First-principles data

1. orthorhombic strontium dioxide(100) surface (Immm, orthorhombic), film thickness 14.7 Å: HSE06 surface energy 0.81 J/m2